Simulation summary

We ran PBE+U on MgMnFeO₄ in Pmn2₁, No. 31 and found that its formation energy per atom is -2.1 eV per atom.
When CoNi₂RhAl₄ in Imma, No. 74 is calculated with PBEsol, the formation energy per atom is -0.7 eV per atom.
When Ru₄Co₃ in R3̄m, No. 166 is calculated with PBEsol, the formation energy per atom is 0.2 eV per atom.
When Cs₄IrPtF₁₂ in P3̄m1, No. 164 is calculated with r²SCAN (remark: doubtful: it includes the strain energy of another functional's geometry), the formation energy per atom is -2.4 eV per atom.
When AlYO3 in P3m1 is calculated with PBE (remark: doubtful: it includes the strain energy of another functional's geometry), the formation energy per atom is -3.0 eV per atom. In the lab, AlYO3 (perovskite, Pnma) shows a formation enthalpy of -1813.4 kJ/mol (298 K).
We ran PBE+U on Sr2VAlO5 in Ima2 and found that its formation energy per atom is -3.1 eV per atom.
We ran LDA on Co5Ge2Si3 in P4/mmm (remark: doubtful: it includes the strain energy of another functional's geometry) and found that its formation energy per atom is -0.4 eV per atom.
When K₂TaSbO₆ in P4/mmm, No. 123 is calculated with PBEsol, the formation energy per atom is -2.2 eV per atom.